Calculated properties

formula  symmetry  method  formation energy referenced to the P4mm phases of CsKMg2Sb2 and CsKMg2As2 [meV per atom]
As3 Cs2 K2 Mg4 Sb1  I4mm  ωB97X  14.54